PbGe13 [I-4m2] by PET-OMat-S (machine-learned potential) => shear modulus (Hill average) 34.26 GPa, Young's modulus (Hill average) 84.28 GPa, elastic constant C11 101.7 GPa, elastic constant C12 17.72 GPa, elastic constant C13 36.14 GPa, elastic constant C33 84.60 GPa
IrCu3Ag2 [P-3m1] by MACE-MPA-0 (machine-learned potential) => shear modulus (Hill average) 47.82 GPa, Young's modulus (Hill average) 127.9 GPa, elastic constant C11 238.5 GPa, elastic constant C12 112.2 GPa, elastic constant C13 73.26 GPa, elastic constant C33 196.8 GPa
Ba2Ag2Bi2SeS5 [Pm] by MACE-MPA-0+D3(BJ) (machine-learned potential) => shear modulus (Hill average) 20.54 GPa, Young's modulus (Hill average) 53.57 GPa, highest zone-centre vibration of the computed cell 262.6 cm⁻¹, energy of mixing from BaAgBiSe3 and BaAgBiS3 in the P21/m structure 1.647 meV/atom, Poisson's ratio (Hill average) 0.304, longitudinal speed of sound in a polycrystal 3.467 km/s
MgHfGeO5 [Cmc2_1] by MACE-MPA-0 (machine-learned potential) => shear modulus (Hill average) 62.53 GPa, Young's modulus (Hill average) 161.2 GPa, highest zone-centre vibration of the computed cell 723.4 cm⁻¹, energy of mixing from MgGe2O5 and MgHf2O5 in the Cmcm structure 41.89 meV/atom, Poisson's ratio (Hill average) 0.289, longitudinal speed of sound in a polycrystal 5.929 km/s
HfPdGe [F-43m] by SevenNet-0+D3(BJ) (machine-learned potential) => shear modulus (Hill average) 18.20 GPa, Young's modulus (Hill average) 52.35 GPa, elastic constant C11 157.8 GPa, elastic constant C12 133.6 GPa, elastic constant C44 23.89 GPa, Poisson's ratio (Hill average) 0.438
LiRhSe2 [R3m] by PET-MAD-S 1.6+D3(BJ) (machine-learned potential) => shear modulus (Hill average) 13.68 GPa, Young's modulus (Hill average) 38.27 GPa, elastic constant C11 122.2 GPa, elastic constant C12 45.71 GPa, elastic constant C13 34.21 GPa, elastic constant C33 101.3 GPa
K4ZnNiSe4 [C2/m] by PBEsol => shear modulus (Hill average) 13.89 GPa, Young's modulus (Hill average) 36.03 GPa, highest zone-centre vibration of the computed cell 274.4 cm⁻¹, Poisson's ratio (Hill average) 0.296, longitudinal speed of sound in a polycrystal 3.564 km/s, transverse speed of sound in a polycrystal 1.917 km/s
Al2SnTe [I-42d] by PBEsol => shear modulus (Hill average) 23.17 GPa, Young's modulus (Hill average) 59.41 GPa, elastic constant C11 65.88 GPa, elastic constant C12 36.38 GPa, elastic constant C13 34.19 GPa
MgAu2SnTe4 [I-4] by SevenNet-l3i5 (machine-learned potential) => shear modulus (Hill average) 10.60 GPa, Young's modulus (Hill average) 29.43 GPa, elastic constant C11 52.09 GPa, elastic constant C12 38.86 GPa, elastic constant C13 39.32 GPa, elastic constant C33 53.54 GPa
LiSr2NS [P4/mmm] by PBEsol => shear modulus (Hill average) 40.38 GPa, Young's modulus (Hill average) 98.09 GPa, elastic constant C11 141.9 GPa, elastic constant C12 31.77 GPa, elastic constant C13 16.01 GPa
Sr4Zn [Pm-3m] by PBEsol => shear modulus (Hill average) 4.75 GPa, Young's modulus (Hill average) 12.95 GPa, elastic constant C11 22.16 GPa, elastic constant C12 12.53 GPa, elastic constant C44 4.70 GPa, Drude plasma energy (mean over directions) 2.355 eV
Ta2W3Mo4 [P-3m1] by MACE-MPA-0 (machine-learned potential) => shear modulus (Hill average) 126.4 GPa, Young's modulus (Hill average) 336.7 GPa, elastic constant C11 494.3 GPa, elastic constant C12 244.2 GPa, elastic constant C13 267.3 GPa, elastic constant C33 467.2 GPa
MgAs2 [I4_122] by SevenNet-0 (machine-learned potential) => shear modulus (Hill average) 9.10 GPa, Young's modulus (Hill average) 24.80 GPa, elastic constant C11 39.28 GPa, elastic constant C12 25.95 GPa, elastic constant C13 22.69 GPa, elastic constant C33 50.36 GPa
chalcopyrite CdSnP2 [I-42d] by PET-OMAD-S (machine-learned potential) => shear modulus (Hill average) 30.22 GPa, Young's modulus (Hill average) 77.75 GPa, elastic constant C11 86.38 GPa, elastic constant C12 46.96 GPa, elastic constant C13 48.00 GPa, elastic constant C33 87.15 GPa
Al2NP [P3m1] by MACE-MPA-0 (machine-learned potential) => shear modulus (Hill average) 47.85 GPa, Young's modulus (Hill average) 126.2 GPa, elastic constant C11 165.7 GPa, elastic constant C12 79.80 GPa, elastic constant C13 84.83 GPa, elastic constant C33 228.1 GPa
HfZnCuAl [F-43m] by MACE-MPA-0 (machine-learned potential) => shear modulus (Hill average) 33.82 GPa, Young's modulus (Hill average) 92.50 GPa, elastic constant C11 137.7 GPa, elastic constant C12 105.8 GPa, elastic constant C44 55.63 GPa, Poisson's ratio (Hill average) 0.368
YInTe2 [R-3m] by PBEsol => shear modulus (Hill average) 22.58 GPa, Young's modulus (Hill average) 55.28 GPa, elastic constant C11 59.49 GPa, elastic constant C12 13.99 GPa, elastic constant C13 23.52 GPa, elastic constant C33 60.81 GPa
TiWGeSi3 [P4mm] by PET-OMAD-S (machine-learned potential) => shear modulus (Hill average) 111.2 GPa, Young's modulus (Hill average) 271.8 GPa, elastic constant C11 242.8 GPa, elastic constant C12 140.8 GPa, elastic constant C13 96.29 GPa, elastic constant C33 317.6 GPa
Cs2SeCl4Br2 [I4/mmm] by PET-OMat-S+D3(BJ) (machine-learned potential) => shear modulus (Hill average) 7.08 GPa, Young's modulus (Hill average) 17.70 GPa, elastic constant C11 21.62 GPa, elastic constant C12 6.53 GPa, elastic constant C13 8.76 GPa, elastic constant C33 15.61 GPa
LuCuGe [P6_3mc] by PET-MAD-S 1.6 (machine-learned potential) => shear modulus (Hill average) 50.21 GPa, Young's modulus (Hill average) 127.7 GPa, elastic constant C11 189.2 GPa, elastic constant C12 69.34 GPa, elastic constant C13 74.90 GPa, elastic constant C33 87.88 GPa
Cs2ZnF4 [I4/mmm] by PBEsol => shear modulus (Hill average) 15.03 GPa, Young's modulus (Hill average) 39.55 GPa, elastic constant C11 62.92 GPa, elastic constant C12 27.37 GPa, elastic constant C13 22.39 GPa
TaNb2Mn [Immm] by MACE-MPA-0 (machine-learned potential) => shear modulus (Hill average) 69.59 GPa, Young's modulus (Hill average) 188.3 GPa, Poisson's ratio (Hill average) 0.353, longitudinal speed of sound in a polycrystal 5.336 km/s, transverse speed of sound in a polycrystal 2.545 km/s, elastic Debye temperature 336.2 K
BeSnSb2 [I-42d] by PBEsol => shear modulus (Hill average) 30.77 GPa, Young's modulus (Hill average) 77.05 GPa, elastic constant C11 81.63 GPa, elastic constant C12 38.73 GPa, elastic constant C13 36.15 GPa, elastic constant C33 80.90 GPa
Sn4Se7S [R3m] by LDA => shear modulus (Hill average) 17.64 GPa, Young's modulus (Hill average) 44.53 GPa, highest zone-centre vibration of the computed cell 281.4 cm⁻¹, energy of mixing from SnSe2 and SnS2 in the R-3m structure 3.282 meV/atom, Poisson's ratio (Hill average) 0.262
Ag2CdGeS2Te2 [C2] by MACE-MPA-0 (machine-learned potential) => shear modulus (Hill average) 11.91 GPa, Young's modulus (Hill average) 32.43 GPa, highest zone-centre vibration of the computed cell 295.9 cm⁻¹, Poisson's ratio (Hill average) 0.361, longitudinal speed of sound in a polycrystal 3.221 km/s, transverse speed of sound in a polycrystal 1.501 km/s
CdHg5Se2Te4 [C2] by PET-MAD-S 1.6+D3(BJ) (machine-learned potential) => shear modulus (Hill average) 11.62 GPa, Young's modulus (Hill average) 31.99 GPa, highest zone-centre vibration of the computed cell 170.5 cm⁻¹, energy of mixing from Hg3SeTe2 and Cd3SeTe2 in the I-4m2 structure -3.250 meV/atom, Poisson's ratio (Hill average) 0.376, longitudinal speed of sound in a polycrystal 2.792 km/s
SbInSe3 [P2_1/m] by PBEsol => shear modulus (Hill average) 18.22 GPa, Young's modulus (Hill average) 45.69 GPa, Poisson's ratio (Hill average) 0.254, longitudinal speed of sound in a polycrystal 3.060 km/s, transverse speed of sound in a polycrystal 1.758 km/s
MgCdO2 [R3m] by PBEsol => shear modulus (Hill average) 28.37 GPa, Young's modulus (Hill average) 78.26 GPa, energy relative to the R-3m structure 86.65 meV/atom, Poisson's ratio (Hill average) 0.380, longitudinal speed of sound in a polycrystal 5.401 km/s
Hf4GeC2S [P-6m2] by PET-OMat-S (machine-learned potential) => shear modulus (Hill average) 103.3 GPa, Young's modulus (Hill average) 254.1 GPa, elastic constant C11 280.6 GPa, elastic constant C12 90.72 GPa, elastic constant C13 98.19 GPa, elastic constant C33 274.6 GPa
BaSr2CaO4 [P4/mmm] by SevenNet-0 (machine-learned potential) => shear modulus (Hill average) 43.82 GPa, Young's modulus (Hill average) 111.7 GPa, highest zone-centre vibration of the computed cell 318.9 cm⁻¹, Poisson's ratio (Hill average) 0.275, longitudinal speed of sound in a polycrystal 5.444 km/s, transverse speed of sound in a polycrystal 3.034 km/s
SrLaAgIn [F-43m] by PET-OMAD-S (machine-learned potential) => shear modulus (Hill average) 15.29 GPa, Young's modulus (Hill average) 40.90 GPa, elastic constant C11 51.89 GPa, elastic constant C12 37.03 GPa, elastic constant C44 24.67 GPa, Poisson's ratio (Hill average) 0.338
Ta2Sn [I4/mmm] by PET-OMAD-S (machine-learned potential) => shear modulus (Hill average) 69.71 GPa, Young's modulus (Hill average) 184.4 GPa, elastic constant C11 229.9 GPa, elastic constant C12 186.3 GPa, elastic constant C13 106.7 GPa, elastic constant C33 299.7 GPa